Simulation summary

- Ga3CdPd8 (space group #1): optPBE-vdW (remark: doubtful: it includes the strain energy of another functional's geometry) alloy formation enthalpy from the C2/m parent compounds Pd2Cd and Pd2Ga -0.258 meV per atom